Calculated properties

1. cubic Fe(110)/orthorhombic Y3TaO7(110) interface: r2SCAN+rVV10 with HSE06 band edges (remark: this method failed a lab check: a barrier's change between two metals on one substrate) n-type Schottky barrier height 0.71 eV, p-type Schottky barrier height 4.36 eV
2. I-42d ZnGeP2(110) on I-42d ZnSiAs2(110): r2SCAN+rVV10 (remark: not checked against measurements) valence-band edge of ZnGeP2 above that of ZnSiAs2 -0.18 eV, conduction-band edge of ZnGeP2 above that of ZnSiAs2 -0.10 eV